With DFT-r2SCAN, we obtain for Ga3AlN4 (P-43m) (evaluated at temperature T = 600 K) a phonon frequency at 50% of cumulative κ_lat (grain size 100 nm) of 141 1/cm and a phonon frequency at 90% of cumulative κ_lat (grain size 100 nm) of 231 1/cm.